First-principles data

clean Ru(0001) surface, reaction [C2H3O2]* + Ru(tmm)(CO)3 → [C2H3O2]Ru(tmm)(CO)2* + CO (Ru(tmm)(CO)3 = tricarbonyl(trimethylenemethane)ruthenium) at a full inhibitor layer of acetic acid (bound by AcOH → C2H3O2* + ½ H2; 7.6 per nm²), surface cell area 1.57 nm² / r2SCAN+rVV10 (remark: not checked against measurements) / reaction energy (from the separated reactants to the adsorbed products): 1.41 eV / reaction energy (from the separated reactants to the separated products): 1.54 eV
elementary step MoO(OH)* + * → MoO2* + H* on Mo(321) / optB88-vdW//rev-vdW-DF2 (remark: this method puts whole depositions too far uphill) / reaction energy (each species adsorbed separately): -1.38 eV